DFT results

InGaZnO4 in a low-density amorphous state at 5.53 g/cm³, Ga atom (with a share of the trapped electrons; neighbours O at 1.92, 1.92 and 1.96 Å; nearest metal Zn at 2.51 Å; 1.74 Å from the defect) at an O vacancy (charge 0; the missing O was bonded to 1 In, 2 Ga and 1 Zn; nearest metals Zn at 1.5 Å, Ga at 1.7 Å, Ga at 2.3 Å, In at 2.4 Å and Ga at 3.7 Å); r2SCAN ΔSCF (remark: not checked against measurements; a learned potential made the glass); core-electron binding energy shift ΔCEBE of Ga 2p from the Ga mean in the defect-free film -0.22 eV